Computed values

beta-potassium carbonate (C2/c, no. 15); r²SCAN; static ε_r 6.7 [expt.: K2CO3 (P21/c): static permittivity = 5.6 (288 K, at 100 MHz)]
CsAuSe3 (C2/c); r2SCAN+rVV10; min. optical phonon freq. (Γ point) 18 cm^-1; maximum zone-center phonon frequency with LO-TO splitting 238 cm^-1
P8S3 (R3, no. 146); r2SCAN+rVV10 with independent particles and HSE06's gap, where absorption reaches 1 per μm; absorption onset (α = 1 μm⁻¹) 2.71 eV
LaAgTi2O6 (Fm-3m, no. 225); r²SCAN; electron effective mass for density of states calculations 3.51 m_0; minimum directional electron effective mass 0.73 m_0; electron effective mass in the heaviest direction 0.73 m_0; energy separation to the next conduction band at the CBM 0.00 eV; hole density-of-states effective mass 4.37 m_0; hole effective mass in the lightest direction 2.21 m_0